DFT results

According to r2SCAN with spin–orbit coupling, electrons in the conduction band of La₂SnO₅ (space group Pbam, orthorhombic) has a thermopower S with 1e+18 carriers/cm³ at 900 K of -547 μV K⁻¹, a thermopower S with 1e+19 carriers/cm³ at 900 K of -351 μV K⁻¹, a thermopower S with 1e+20 carriers/cm³ at 900 K of -177 μV K⁻¹ and a thermopower S with 1e+21 carriers/cm³ at 900 K of -72 μV K⁻¹. At the r2SCAN with spin–orbit coupling level, electrons in the conduction band of Ca₃Ni₇B₂ (space group R3̄m, rhombohedral) (remark: The undoped crystal's own electrons and holes change the coefficient by 10 μV/K or more up to 10²¹ per cm³ at 300 K, up to 10²¹ at 600 K and up to 10²¹ at 900 K, and the second set's often at heavier doping and lower temperature too. Those values hang on the overlap, and on giving electrons and holes the same relaxation time. r2SCAN can close a real gap. HSE06 gives these bands no gap) shows a thermopower S with 1e+18 carriers/cm³ at 900 K of -20 μV K⁻¹, a thermopower S with 1e+19 carriers/cm³ at 900 K of -20 μV K⁻¹, a thermopower S with 1e+20 carriers/cm³ at 900 K of -21 μV K⁻¹ and a thermopower S with 1e+21 carriers/cm³ at 900 K of -26 μV K⁻¹. At the HSE06 with spin–orbit coupling level, electrons in the conduction band of sinhalite (MgAlBO₄) shows a thermopower S with 1e+18 carriers/cm³ at 900 K of -538 μV K⁻¹, a thermopower S with 1e+19 carriers/cm³ at 900 K of -341 μV K⁻¹ and a thermopower S with 1e+20 carriers/cm³ at 900 K of -159 μV K⁻¹. According to HSE06 with spin–orbit coupling, electrons in the conduction band of Cd₃O₂Cl₂ (space group P2₁/c, monoclinic) has a thermopower S with 1e+18 carriers/cm³ at 900 K of -462 μV K⁻¹, a thermopower S with 1e+19 carriers/cm³ at 900 K of -268 μV K⁻¹ and a thermopower S with 1e+20 carriers/cm³ at 900 K of -104 μV K⁻¹. At the HSE06 with spin–orbit coupling level, positive charge carriers (holes) in trigonal elemental selenium shows a thermopower S with 1e+18 carriers/cm³ at 900 K of 720 μV K⁻¹, a thermopower S with 1e+19 carriers/cm³ at 900 K of 522 μV K⁻¹, a thermopower S with 1e+20 carriers/cm³ at 900 K of 323 μV K⁻¹ and a thermopower S with 1e+21 carriers/cm³ at 900 K of 129 μV K⁻¹. According to r2SCAN with spin–orbit coupling, positive charge carriers (holes) in lutetium carbodiimide (space group R3̄c, rhombohedral) has a thermopower S with 1e+18 carriers/cm³ at 900 K of 828 μV K⁻¹, a thermopower S with 1e+19 carriers/cm³ at 900 K of 630 μV K⁻¹, a thermopower S with 1e+20 carriers/cm³ at 900 K of 431 μV K⁻¹ and a thermopower S with 1e+21 carriers/cm³ at 900 K of 233 μV K⁻¹. At the HSE06 with spin–orbit coupling level, positive charge carriers (holes) in ZnGeSe₂ (space group P3m1, trigonal) shows a thermopower S with 1e+18 carriers/cm³ at 900 K of 675 μV K⁻¹, a thermopower S with 1e+19 carriers/cm³ at 900 K of 477 μV K⁻¹, a thermopower S with 1e+20 carriers/cm³ at 900 K of 283 μV K⁻¹ and a thermopower S with 1e+21 carriers/cm³ at 900 K of 115 μV K⁻¹. According to HSE06 with spin–orbit coupling, positive charge carriers (holes) in ThFe₄P₁₂ (space group Im3̄, cubic) has a thermopower S with 1e+18 carriers/cm³ at 900 K of 451 μV K⁻¹, a thermopower S with 1e+19 carriers/cm³ at 900 K of 283 μV K⁻¹ and a thermopower S with 1e+20 carriers/cm³ at 900 K of 121 μV K⁻¹. According to r2SCAN with spin–orbit coupling, holes in Rb2CaH4 (space group I4/mmm) has a thermopower S with 1e+18 carriers/cm³ at 900 K of 812 μV K⁻¹, a thermopower S with 1e+19 carriers/cm³ at 900 K of 614 μV K⁻¹, a thermopower S with 1e+20 carriers/cm³ at 900 K of 415 μV K⁻¹ and a thermopower S with 1e+21 carriers/cm³ at 900 K of 218 μV K⁻¹. At the HSE06 with spin–orbit coupling level, holes in BaGa2B2O7 (space group Cmcm) shows a thermopower S with 1e+18 carriers/cm³ at 900 K of 831 μV K⁻¹, a thermopower S with 1e+19 carriers/cm³ at 900 K of 633 μV K⁻¹, a thermopower S with 1e+20 carriers/cm³ at 900 K of 434 μV K⁻¹ and a thermopower S with 1e+21 carriers/cm³ at 900 K of 237 μV K⁻¹. According to HSE06 with spin–orbit coupling, electrons in the conduction band of K₂B₂S₇ (space group C2/c, monoclinic) has a thermopower S with 1e+18 carriers/cm³ at 900 K of -727 μV K⁻¹, a thermopower S with 1e+19 carriers/cm³ at 900 K of -529 μV K⁻¹, a thermopower S with 1e+20 carriers/cm³ at 900 K of -331 μV K⁻¹ and a thermopower S with 1e+21 carriers/cm³ at 900 K of -135 μV K⁻¹. At the HSE06 with spin–orbit coupling level, electrons in the conduction band of Mg₃SeS₂ (space group Immm, orthorhombic) shows a thermopower S with 1e+18 carriers/cm³ at 900 K of -590 μV K⁻¹, a thermopower S with 1e+19 carriers/cm³ at 900 K of -392 μV K⁻¹, a thermopower S with 1e+20 carriers/cm³ at 900 K of -204 μV K⁻¹ and a thermopower S with 1e+21 carriers/cm³ at 900 K of -65 μV K⁻¹.